compound & case & theory & remark & thermochemical threshold E$_{th}$(0 K) [eV] \\
\hline
gas-phase ion-pair formation e⁻ + SiCl3(StBu) → SiCl3⁻ + StBu⁺ (rearranged) + e⁻ & - & r²SCAN-D4//ωB97X-D3(BJ) & not checked against measurements & 7.07 \\
V(SiH$_{3}$)$_{2}$⁺ (isomerized) + SiH$_{3}$ + 2e⁻ channel in electron-impact ionization of gas-phase V(SiH$_{3}$)$_{3}$ & - & r²SCAN-D4//ωB97X-D3(BJ) & not checked against measurements & 7.55 \\
gas-phase EI fragmentation pathway ClOF + e⁻ → ClF + O⁺ + 2e⁻ & - & r²SCAN-D4//ωB97X-D3(BJ) & not checked against measurements & 15.73 \\
gas-phase ion-pair formation e⁻ + SbCl2(OMe) → SbCl2⁻ + OCH3⁺ (rearranged) + e⁻ & - & PBE0-D3(BJ)//ωB97X-D3(BJ) & not checked against measurements; a ground state's spin is unsure & 8.50 \\
gas-phase dissociative ionization e⁻ + aniline → C6H6N⁺ (SMILES [NH]c1ccccc1) + H + 2 e⁻ & - & r²SCAN-D4//ωB97X-D3(BJ) & - & 11.85 \\
gas-phase ion-pair formation e⁻ + SiHMe2 → SiHMe⁺ + CH3⁻ + e⁻ & - & B2GP-PLYP-D3(BJ)//ωB97X-D3(BJ) & not checked against measurements & 10.98 \\
gas-phase dissociative electron attachment e⁻ + MoCp2Br → MoCpBr⁻ + Cp & - & ωB97M-V//ωB97X-D3(BJ) & not checked against measurements & 2.69 \\
the gas-phase dissociative electron attachment e⁻ + In(NMe2)3 → In(NMe2)2 + NMe2⁻ & - & B2GP-PLYP-D3(BJ)//ωB97X-D3(BJ) & not checked against measurements & 1.88 \\
gas-phase dissociative ionization e⁻ + Ir(acac)(cod) → Ir(cod)⁺ + acac + 2 e⁻ & acac: acetylacetonato, cod: 1,5-cyclooctadiene & ωB97M-V//ωB97X-D3(BJ) & not checked against measurements & 10.99 \\
e + GaHF$_{2}$ → H + GaF$_{2}$+ + 2e (dissociative ionization, gas phase) & - & CCSD(T)//ωB97X-D3(BJ) & not checked against measurements & 12.69 \\
the gas-phase dissociative ionization e⁻ + Al(Me-amd) → Al + Me-amd⁺ (rearranged) + 2 e⁻ & Me-amd: N,N'-dimethylacetamidinato & PBE0-D3(BJ)//ωB97X-D3(BJ) & not checked against measurements & 12.43 \\
gas-phase EI fragmentation pathway NH$_{3}$ + e⁻ → NH$_{2}$ + H⁺ + 2e⁻ & - & r²SCAN-D4//ωB97X-D3(BJ) & - & 17.96 \\
process e⁻ + GeF$_{2}$(OH)$_{2}$ → GeF$_{2}$(OH)⁻ + OH (DEA, gas phase) & - & CCSD(T)//ωB97X-D3(BJ) & not checked against measurements & 1.25 \\
the gas-phase dissociative ionization e⁻ + RuEt(CO)2 → RuEt(CO) + CO⁺ + 2 e⁻ & - & ωB97M-V//ωB97X-D3(BJ) & not checked against measurements & 15.95 \\
Cl⁻ + InCl(PH$_{3}$)⁺ ion-pair channel of gas-phase InCl$_{2}$(PH$_{3}$) under electron impact & - & ωB97M-V//ωB97X-D3(BJ) & not checked against measurements & 6.85 \\
gas-phase dissociative ionization e⁻ + Co(NMe2)2 → Co(NMe2)⁺ + NMe2 + 2 e⁻ & - & r²SCAN-D4//ωB97X-D3(BJ) & not checked against measurements & 9.55 \\